{"compound": "SiH2Cl(ads) on Rh(111)", "method": "rev-vdW-DF2", "remark": "this method missed its lab check; some starts fell apart, so it may be short-lived", "ΔEf (vs. SiH4(g), HCl(g), H2(g)) [eV]": -2.27}
{"compound": "incoming C atom adsorbed on Ir(111) with 3.9 C per nm² already on the surface", "system": "supercell area of 1.03 nm²", "method": "r²SCAN+rVV10//rev-vdW-DF2", "remark": "the same calculation in rev-vdW-DF2 missed its lab check on clean surfaces; the search may have missed a lower arrangement of the layer", "ΔEf [CH4(g)/H2(g) reference] [eV]": 2.27, "shift in adsorption energy vs. the clean surface (positive if weaker) [eV]": 0.87}
{"compound": "Cp adsorbed on Al-terminated θ-CuAl2(001) precovered with 10.9 Al per nm²", "system": "supercell area of 1.46 nm²", "method": "optB88-vdW//rev-vdW-DF2", "remark": "the same calculation in rev-vdW-DF2 missed its lab check on clean surfaces", "ΔEf [CH4(g)/H2(g) reference] [eV]": 4.92, "shift in adsorption energy vs. the clean surface (positive if weaker) [eV]": -0.01}
{"compound": "CH3CH2CH2/RuSi(110) (CsCl-type, Ru/Si-terminated)", "method": "rev-vdW-DF2", "remark": "this method missed its lab check", "ΔEf [CH4(g)/H2(g) reference] [eV]": 1.73}
{"compound": "SiBrCH3/TaSi2(10-12) (Si-terminated)", "method": "rev-vdW-DF2", "remark": "this method missed its lab check", "formation energy w.r.t. CH4(g) + SiH4(g) + HBr(g) + H2(g) [eV]": -1.27}
{"compound": "F on O's site in amorphous In-Ga-Zn oxide (In:Ga:Zn = 1:2:1)", "system": "at an O site originally bonded to Zn at 1.93 Å, Zn at 1.94 Å, Zn at 2.01 Å, Ga at 2.02 Å, Fermi level at the conduction band minimum, against ½F2 and ½O2", "method": "HSE06 (relaxed in HSE06)", "remark": "a learned potential made the glass; not checked against measurements; one site in one model", "formation energy of the defect in the +1 charge state [eV]": -1.14, "formation energy of the defect in the -1 charge state [eV]": 0.24}
{"compound": "CHCHCC adsorbed on Ru(10-15)", "method": "r²SCAN+rVV10//rev-vdW-DF2", "remark": "the same calculation in rev-vdW-DF2 missed its lab check", "ΔEf [CH4(g)/H2(g) reference] [eV]": 3.93}
{"compound": "Ta(CH3OH)(CH3O)(NH2)_ad on N-term. ε-TaN(10-11)", "method": "rev-vdW-DF2", "remark": "this method missed its lab check", "formation energy with Ta(s), CH4(g), H2O(g), NH3(g) and H2(g) as reference species [eV]": -1.82}
{"compound": "CH2CHCCH2(ads) on Mo(110)", "method": "RPBE//rev-vdW-DF2", "remark": "the same calculation in rev-vdW-DF2 missed its lab check", "ΔEf [CH4(g)/H2(g) reference] [eV]": 3.62}
{"compound": "oxygen interstitial defect in amorphous In-Ga-Zn oxide of metal composition In:Ga:Zn = 2:3:1", "system": "at a site where it rests at charge 0 as a peroxide ion, with O bonded to Ga at 2.06 Å, Ga at 2.24 Å, In at 2.28 Å, and O bonded to In at 2.19 Å, In at 2.45 Å, Fermi level at the conduction band minimum, against ½O2", "method": "DFT (r2SCAN)", "remark": "a learned potential made the glass; not checked against measurements, and a related check on crystals missed; one site in one model", "formation energy of the defect in the 0 charge state [eV]": 0.05, "formation energy of the defect in the -2 charge state [eV]": -0.91}
{"compound": "AlHBr/Al3Ti(110) (Al-terminated)", "method": "RPBE//rev-vdW-DF2", "remark": "the same calculation in rev-vdW-DF2 missed its lab check", "E_f relative to Al(s) and HBr(g) [eV]": -1.58}
{"compound": "self-trapped holes (a peroxide at charge +2) in amorphous InGaZnO4 of low density (5.53 g/cm³)", "system": "on atoms within a few Å of an O site at the top of the valence band, originally bonded to Zn at 1.89 Å, Zn at 1.91 Å, In at 2.13 Å, Fermi level at the conduction band minimum, against the perfect film", "method": "DD-PBE0", "remark": "a learned potential made the glass; not checked against measurements, and a related check on crystals missed; a single hole may be bound too weakly; one site in one model", "formation energy of the defect in the +1 charge state [eV]": 2.29}
{"compound": "adsorbed N atom on the Si-terminated HfSi(210) surface (b < c < a)", "method": "r²SCAN+rVV10//rev-vdW-DF2", "remark": "the same calculation in rev-vdW-DF2 missed its lab check", "ΔEf [NH3(g)/H2(g) reference] [eV]": -0.43}
{"compound": "Si-terminated C49-TiSi2(021) slab (cell edges a < c < b) with adsorbed COOH", "method": "RPBE//rev-vdW-DF2", "remark": "the same calculation in rev-vdW-DF2 missed its lab check", "ΔEf (vs. H2O(g), CH4(g), H2(g)) [eV]": 1.87}
{"compound": "adsorbed Mo(HCl)(NH2)Cl3 on β-phase Mo2N(001) with a mixed Mo–N termination", "method": "r²SCAN+rVV10//rev-vdW-DF2", "remark": "the same calculation in rev-vdW-DF2 missed its lab check; may include the slab's own magnetism", "formation energy relative to Mo(s), HCl(g), NH3(g) and H2(g) [eV]": -7.14}
{"compound": "interstitial Cl in amorphous In-Ga-Zn oxide (In:Ga:Zn = 4:2:3)", "system": "at a site where it rests at charge -1 as a chloride ion, with Cl bonded to Zn at 2.25 Å, In at 2.73 Å, Zn at 2.74 Å, Fermi level at the conduction band minimum, against ½Cl2", "method": "DD-PBE0", "remark": "a learned potential made the glass; not checked against measurements; one site in one model", "formation energy of the defect in the -1 charge state [eV]": -0.68}